| Formula | Symmetry | Case | Method | Remark | Result |
|---|---|---|---|---|---|
| 4H-carborundum | P6$_{3}$mc, #186 | Mg-B pair (MgSi–BC), 4H polytype, charge 0, spin 1/2, on the hexagonal site of Si and the quasi-cubic site of C, about C1 symmetry, nucleus: C with 4 Si at 1.88 to 1.89 Å, 2.9 Å from the atom with the most spin | PBEsol on HSE06 geometries | this charge is never the stable one | isotropic ¹³C hyperfine coupling a 7.12 MHz; axial ¹³C hyperfine coupling b (A∥ = a + 2b) 5.48 MHz; net spin on the atom (in its Voronoi cell) 0.050 electrons |
| Cu2Al3 | P-3m1 | free-standing 0.47 nm diameter [2-1-10] nanowire, 5 atoms per repeat, as Al3Cu2, 300 K, current along the wire | PBEsol on rescaled r2SCAN geometries | not checked against measurements; run without spin, though it may be magnetic | ballistic conductance (Fermi level shifted by -0.2 eV) 3.80 G₀; ballistic conductance (Fermi level shifted by -0.1 eV) 3.23 G₀; ballistic conductance (Fermi level shifted by +0.1 eV) 3.92 G₀; ballistic conductance (Fermi level shifted by +0.2 eV) 3.88 G₀ |
| the reaction chd* → cyclo[CH2CHCHCHCHCH]* + H* on Ru(0001) precovered with 1.3 dmpd per nm² | - | 1.59 nm² cell, chd: 1,3-cyclohexadiene, dmpd: 2,4-dimethylpentadienyl | r2SCAN+rVV10//rev-vdW-DF2 | the same calculation in rev-vdW-DF2 missed its lab check on clean surfaces' barriers | activation barrier from the adsorbed reactant 0.18 eV |
| reaction Rh(cod)(Cp)* → Rh(cyclo[CH2CH2CHCHCH2CHCHCH])(Cp)* + H* on Rh(211) precovered with 7.3 CO per nm² | - | 1.78 nm² cell, cod: 1,5-cyclooctadiene | r2SCAN+rVV10//rev-vdW-DF2 | the same calculation in rev-vdW-DF2 missed its lab check on clean surfaces' barriers; an adsorbate's ring lies on the surface, and has nearly left its metal; the barrier may be far too high, as the path may not begin at the reactant's lowest pose; the slab's lower magnetic state isn't used | activation barrier from the adsorbed reactant 0.75 eV |
| La$_{2}$Si$_{2}$O$_{7}$ in non-crystalline form | - | reaction Si-O + CH3OH → Si-OCH3 + H-O of one molecule with one Si-O bond, at one 1.66 Å bond picked as typical, with the attacked Si bonded to 4 O, and the leaving O to 2 Si at an angle of 118° to the bond | PBE0-D3(BJ) on r2SCAN+rVV10 geometries | a learned potential made the glass | calculated gap of the cell at Γ (before the molecule comes) 6.96 eV; calculated gap of the cell at Γ (with the molecule beside it, before it reacts) 6.86 eV; calculated gap of the cell at Γ (at the transition state) 6.74 eV; calculated gap of the cell at Γ (in the product) 6.84 eV |
| the aqueous equilibrium [Ni(C2H4NO2)2(H2O)2] + C2H4NO2⁻ ⇌ [Ni(C2H4NO2)3]⁻ + 2 H2O | - | ligand, in any protonation state: glycinate | PBE0-D3(BJ)/SMD//B3LYP-D4 with no outer waters | the same calculation in ωB97M-V/SMD missed its lab check; the method's mean absolute error on like measurements is 10.0 log units | log10 of the binding constant at 25 °C 9.9 |
| interfacial Zr in the Ru(0001)/Ti-TiN(111) coincidence interface (Ti-terminated TiN) | - | most stable site, one solute atom per 1.01 nm², matched at 16:13 surface cells, rotated by 13.9°, TiN strained by 0.3% and 0.3% | DFT-r2SCAN | an idealized interface, with no sites tried inside the TiN | shortest Zr-Ru distance from the solute 2.63 Å; Bader charge of the Zr solute 1.59 e; Hirshfeld magnetic moment of the Zr solute 0.00 μB; Voronoi volume of the Zr solute 14.7 Å³ |
| polar Pca2₁ phase of ZrO$_{2}$ with 6.25 cat.% La and 6.25 cat.% Ta | - | clamped to the polar phase's (001) plane at 0% biaxial strain, in its own lowest orientation, one quasi-random Zr28La2Ta2O64 cell | r2SCAN+rVV10 | not checked against measurements | shortest edge of the pseudocubic cell 5.097 Å; middle edge of the pseudocubic cell 5.116 Å; longest edge of the pseudocubic cell 5.290 Å |
| MgO | Fm-3m | F on O's site next to Ti on Mg's site, charge 0, spin 3/2, about Cs symmetry, nucleus: O with 6 Mg at 2.09 to 2.14 Å, 4.58 Å from the atom with the most spin, mean of 2 alike | DD-PBE0 on HSE06 geometries | - | isotropic ¹⁷O hyperfine coupling a -1.35 MHz; axial ¹⁷O hyperfine coupling b (A∥ = a + 2b) -0.17 MHz; quadrupole coupling eQVzz/h of ¹⁷O 0.40 MHz; net spin on the atom (in its Voronoi cell) 0.002 electrons |
| SiH adsorbed on Si-terminated Mo$_{3}$Si(110) precovered with 4.4 Cl per nm² | - | 1.35 nm² cell | rev-vdW-DF2 | - | net Bader charge on the adsorbate -0.13 e; work function change on adsorption -0.12 eV; highest harmonic wavenumber of the adsorbate 2121 cm-1 |
| hydroxylated α-cristobalite SiO$_{2}$(101) (single silanols, 4.9 OH/nm²) | - | band of the umbrella of CH3 bonded to Si (3 modes per cell) at the reacting site before the step O-SiMe3* + SiCl4 → O-SiCl3* + SiMe3Cl (earlier: SiMe3(NMe2) binds at O-H and loses NMe2 as HNMe2), 1.6 nm² cell | DFT-PBEsol | not checked against measurements | infrared intensity (per cell, field normal to the surface) 20 km/mol |
| the reaction (CH3)2NNH2* → N(CH3)2* + NH2* on Ir(111) precovered with 2.5 Me-amd per nm² | - | 1.61 nm² cell, Me-amd: N,N'-dimethylacetamidinate | rev-vdW-DF2 | - | N-N distance in the transition state (breaking bond) 1.80 Å; magnitude of the transition state's imaginary frequency (rigid slab) 363 cm-1; net Bader charge on the adsorbate in the transition state 0.05 e; zero-point correction to the forward barrier -0.07 eV |
| gallium mononitride | - | S-Fe pair (SN–FeGa), charge 0, Cs symmetry, local vibrational mode: the 3rd highest of 3, in a phonon gap | HSE06 at r2SCAN's lattice | its lab check passed, but had no case like this | harmonic wavenumber 396 cm-1 |
| the gas-phase reaction Hf(CH3O)3Cp + SiH(OSiH3)3 → Hf(Si(OSiH3)3)(CH3O)3 + CpH | - | second reactant: a molecular model of a hydride; surface modeled: silica | r2SCAN-D4//ωB97X-D3(BJ) | not checked against measurements; another of the model's groups binds in the highest saddle, which may lie too low | activation enthalpy at 298 K (from separated reactants, singlet path) 224.2 kJ/mol |
| SH/H-terminated Ge(100)-(2×1), one of each per dimer, with all SH groups on the same side of the dimer row | - | reaction S-H* + Si2Cl6 → S-Si(SiCl3)Cl2* + HCl (first ligand exchange; SiCl3 = trichlorosilyl), 1.28 nm² cell | transition-state theory on ωB97M-V//r2SCAN+rVV10 with a CCSD(T) cluster correction | r2SCAN+rVV10 missed its lab check on barriers | log10 of the rate constant of crossing the barrier in s⁻¹ (from the adsorbed state, 300 °C) 3.1; log10 of the rate constant of crossing the barrier in s⁻¹ (from the adsorbed state, 400 °C) 4.4 |
| one titanium atom incorporated on the zirconium sublattice of ZrSi$_{2}$ at 4.6 Å below the silicon-terminated (021) face | - | axes c < a < b | rev-vdW-DF2 | - | height of Ti above the clean surface's top atoms -4.66 Å; displacement of Ti from the lattice site 0.03 Å; distance from Ti to the nearest Si 2.64 Å; Bader charge of Ti 1.16 e; largest displacement of a host atom 0.09 Å |